formula	symmetry	system	functional	low-frequency dielectric constant
Be3ZnSe4	P-43m	at 10 GPa	DFT-PBEsol	8.0
LiPSr	P-6m2	-	DFT-r2SCAN	17.8